First-principles data

According to r2SCAN+rVV10, Ru2SrO6 (No. 162) (remark: doubtful: it includes the strain energy of another functional's geometry) has a formation energy per atom of -1.6 eV atom⁻¹.
At the HSEsol+SOC level, the (100) face of Bi2HgSn2 (No. 127) (8.6 Å thick film) shows a calculated energy gap of 0.0 eV.
According to PBEsol+SOC, a Tl atom occupying a Cd lattice site in α-CdUO4 (substituted fraction x = 1/4) (remark: doubtful: the moment doesn't fit the electron count, so bands are partly filled on this k-mesh) has a calculated largest eigenvalue gap in the neighborhood of the Fermi level of 1.070 eV and a calculated HOMO-LUMO energy gap ΔEHL of 0.000 eV.
According to r²SCAN, a neutral Ge-on-Ag antisite (10-fold site) in Ag5Ge2O6 (P-31m) (39-atom cell) has a largest atomic shift in the host crystal of 0.104 Å.